Simulation summary

compound	space group	method	remark	result	expt.
Fm-3m ZrN(100) on Fm-3m MgO(100)	-	r2SCAN+rVV10	-	minimum distance across the interface d_min 2.43 angstrom; interfacial dipole shift 0.896 eV	-
Im-3m W(111)/Fm-3m CaF2(111) stack	-	r2SCAN+rVV10 with HSE06 band edges	this method failed a lab check: a barrier's change between two metals on one substrate	barrier height ΦBn 3.32 eV; barrier height ΦBp 6.17 eV	-
P63/mmc Ti2AlN(10-10) on top of F-43m AlSb(110)	-	r2SCAN+rVV10	-	minimum distance across the interface d_min 2.56 angstrom; interfacial dipole shift -0.479 eV	-
Ga0.8125Al0.1875N/In0.0625Al0.875Ga0.0625N heterostructure on Ga0.8125Al0.1875N(0001)	-	HSE06 + spin-orbit coupling	-	barrier height for electrons going from Ga0.8125Al0.1875N to In0.0625Al0.875Ga0.0625N 0.673 eV; calculated band gap Eg of Ga0.8125Al0.1875N 3.60 eV; calculated band gap Eg of In0.0625Al0.875Ga0.0625N 4.69 eV	-
Im-3m Mo(110) on top of I41/amd HfSiO4(101), lattice match 2	-	r2SCAN+rVV10	this method failed a lab check: work of separation	work of interfacial separation 2.10 J/m2	-
InAs/AlSb heterostructure on In0.875Al0.125As(110)	-	HSE06 + spin-orbit coupling	-	barrier height for electrons going from InAs to AlSb 1.15 eV; barrier height for holes going from InAs to AlSb -0.299 eV; calculated band gap Eg of InAs 0.333 eV; calculated band gap Eg of AlSb 1.18 eV	the interface of AlSb with InAs: conduction band offset = 1.35 eV (AlSb's edge is the higher, 300 K); the interface of InAs with AlSb: valence band offset = 0.11 eV (AlSb's edge is the higher, 300 K)
P6/mmm ZrB2(10-11) on top of P21/c ZrO2(11-1)	-	r2SCAN+rVV10	this method failed a lab check: work of separation	work of interfacial separation 1.68 J/m2	-
I-42d AgAlTe2(110) covered by Pm-3m RbCaF3(110)	-	r2SCAN+rVV10 with HSE06 band edges	-	barrier height for holes going from RbCaF3 to AgAlTe2 -5.14 eV; barrier height for electrons going from AgAlTe2 to RbCaF3 1.61 eV	-
4H-SiC covered by amorphous Y0.6Si0.4O1.24N0.31	-	r2SCAN with hybrid band edges	a learned potential made the glass; this method failed a lab check: barrier for electrons	conduction band discontinuity (Y0.6Si0.4O1.24N0.31 relative to 4H-SiC) 1.00 eV	-
ZnSbP	P41212	r2SCAN	-	bulk modulus B0 58 GPa	-
Re(0001) on TiO2-terminated SrTiO3(001)	-	r2SCAN+rVV10	this method failed a lab check: a work of adhesion's change between two substrates	work of separation (WoS) 1.76 J/m2; interfacial work of adhesion (bounded above by 2γ of the metal) 1.76 J/m2; Young's contact angle 117 °	-
F-43m BeTe(110) covered by P-3m1 MgI2(0001)	-	r2SCAN+rVV10 with HSE06 band edges	-	barrier height for holes going from MgI2 to BeTe -1.28 eV; barrier height for electrons going from BeTe to MgI2 0.474 eV	-